DFT results

We ran optB88-vdW//rev-vdW-DF2 on the reaction Mo(CH3NCH2)(N(CH3)2)3* → Mo(N(CH3)2)3* + CH3NCH2* on Mo(111) (remark: this method puts whole depositions too far uphill) and found that its reaction energy (each species adsorbed separately) is -2.38 eV.